Task: estimate the r²SCAN result for TiRu3Al2 in P4/mmm, tetragonal.
Answer: 3d-projected electron count per Ti site in the occupied bands 2.7, barycentre of the filled part of the Ti 3d band referenced to the Fermi energy -2.29 eV, 4d-projected electron count per Ru site in the occupied bands 7.5, barycentre of the filled part of the Ru 4d band referenced to the Fermi energy -2.20 eV, 3p-projected electron count per Al site in the occupied bands 2.0 and barycentre of the filled part of the Al 3p band referenced to the Fermi energy -3.53 eV

Q: What does r²SCAN give for Co3CuAl4 in P4/mmm, tetragonal?
A: The 3d-projected electron count per Co site in the occupied bands is 8.1, the barycentre of the filled part of the Co 3d band referenced to the Fermi energy is -1.99 eV, the 3d-projected electron count per Cu site in the occupied bands is 9.7, the barycentre of the filled part of the Cu 3d band referenced to the Fermi energy is -4.12 eV, the 3p-projected electron count per Al site in the occupied bands is 2.4 and the barycentre of the filled part of the Al 3p band referenced to the Fermi energy is -4.44 eV.

Q: What does r2SCAN+rVV10 give for C15H9BrN2O3S in P-1?
A: The 2p-projected electron count per C site in the occupied bands is 2.7, the occupied C 2p band centre relative to the VBM is -4.85 eV, the 1s-projected electron count per H site in the occupied bands is 0.7, the occupied H 1s band centre relative to the VBM is -5.60 eV, the 2p-projected electron count per O site in the occupied bands is 4.4 and the occupied O 2p band centre relative to the VBM is -3.59 eV.

Task: estimate the r²SCAN result for BaPd2InAl in P4/nmm.
Answer: 5p-projected electron count per In site in the occupied bands 2.1, barycentre of the filled part of the In 5p band referenced to the Fermi energy -2.74 eV, 3p-projected electron count per Al site in the occupied bands 2.2 and barycentre of the filled part of the Al 3p band referenced to the Fermi energy -2.47 eV

Q: What does r²SCAN give for Zr3Ti3N in Fd-3m, cubic?
A: The 4d-projected electron count per Zr site in the occupied bands is 2.9, the barycentre of the filled part of the Zr 4d band referenced to the Fermi energy is -1.61 eV, the 3d-projected electron count per Ti site in the occupied bands is 2.9, the barycentre of the filled part of the Ti 3d band referenced to the Fermi energy is -0.99 eV, the 2p-projected electron count per N site in the occupied bands is 4.1 and the barycentre of the filled part of the N 2p band referenced to the Fermi energy is -4.27 eV.

Task: estimate the r2SCAN+rVV10 result for C14H16MnN2O6 in P21/c, monoclinic.
Answer: 2p-projected electron count per N site in the occupied bands 3.2, occupied N 2p band centre relative to the VBM -5.34 eV, 1s-projected electron count per H site in the occupied bands 0.6, occupied H 1s band centre relative to the VBM -7.31 eV, 3d-projected electron count per Mn site in the occupied bands 5.2 and occupied Mn 3d band centre relative to the VBM -1.85 eV

Task: estimate the r2SCAN+U result for BaCoCm2O5 in Immm, orthorhombic.
Answer: 5p-projected electron count per Ba site in the occupied bands 5.9, occupied Ba 5p band centre relative to the VBM -12.41 eV, 3d-projected electron count per Co site in the occupied bands 7.2, occupied Co 3d band centre relative to the VBM -3.01 eV, number of electrons in occupied 6d states per curium atom 1.3 and occupied Cm 6d band center relative to the VBM -3.33 eV

Q: What does r²SCAN give for Zr2TiNiPd3As4 in Pm?
A: The 4d-projected electron count per Pd site in the occupied bands is 9.2, the barycentre of the filled part of the Pd 4d band referenced to the Fermi energy is -3.68 eV, the 4s-projected electron count per As site in the occupied bands is 1.6, the barycentre of the filled part of the As 4s band referenced to the Fermi energy is -12.10 eV, the 4p-projected electron count per As site in the occupied bands is 3.8 and the barycentre of the filled part of the As 4p band referenced to the Fermi energy is -4.16 eV.

Task: estimate the r2SCAN+U result for Mn2(SO3)(OH)2 in Pnma.
Answer: 2p-projected electron count per O site in the occupied bands 5.0 and occupied O 2p band centre relative to the VBM -4.61 eV

Q: What does r2SCAN+rVV10 give for SbOF3 in Immm?
A: The 2p-projected electron count per F site in the occupied bands is 5.6 and the occupied F 2p band centre relative to the VBM is -3.17 eV.

Q: What does r2SCAN+U give for Li2Fe2TiO5 in P1?
A: The 3d-projected electron count per Fe site in the occupied bands is 6.2, the occupied Fe 3d band centre relative to the VBM is -3.73 eV, the 3d-projected electron count per Ti site in the occupied bands is 2.0, the occupied Ti 3d band centre relative to the VBM is -4.90 eV, the 2p-projected electron count per O site in the occupied bands is 5.2 and the occupied O 2p band centre relative to the VBM is -4.15 eV.

Q: What does r2SCAN+U give for GdAg2FeO4 in P-3m1, trigonal?
A: The 3d-projected electron count per Fe site in the occupied bands is 5.6, the occupied Fe 3d band centre relative to the VBM is -6.52 eV, the 2p-projected electron count per O site in the occupied bands is 5.0 and the occupied O 2p band centre relative to the VBM is -2.99 eV.

Q: What does r²SCAN give for Nb4VRu in P4/mmm?
A: The 4d-projected electron count per Nb site in the occupied bands is 4.2, the barycentre of the filled part of the Nb 4d band referenced to the Fermi energy is -2.12 eV, the 3d-projected electron count per V site in the occupied bands is 3.9, the barycentre of the filled part of the V 3d band referenced to the Fermi energy is -1.22 eV, the 4d-projected electron count per Ru site in the occupied bands is 7.3 and the barycentre of the filled part of the Ru 4d band referenced to the Fermi energy is -3.11 eV.

Q: What does r²SCAN give for Mg2VAu8 in C2/m, monoclinic?
A: The 3d-projected electron count per V site in the occupied bands is 3.8, the barycentre of the filled part of the V 3d band referenced to the Fermi energy is -1.53 eV, the 5d-projected electron count per Au site in the occupied bands is 9.8 and the barycentre of the filled part of the Au 5d band referenced to the Fermi energy is -4.79 eV.

Task: estimate the r²SCAN result for SrPtGa2Si in Imm2, orthorhombic.
Answer: 3p-projected electron count per Si site in the occupied bands 3.1 and barycentre of the filled part of the Si 3p band referenced to the Fermi energy -3.54 eV

Q: What does r²SCAN give for ZrNi2Pd in P4/mmm, tetragonal?
A: The 4d-projected electron count per Zr site in the occupied bands is 3.1, the barycentre of the filled part of the Zr 4d band referenced to the Fermi energy is -3.92 eV, the 3d-projected electron count per Ni site in the occupied bands is 8.9, the barycentre of the filled part of the Ni 3d band referenced to the Fermi energy is -2.62 eV, the 4d-projected electron count per Pd site in the occupied bands is 9.2 and the barycentre of the filled part of the Pd 4d band referenced to the Fermi energy is -4.69 eV.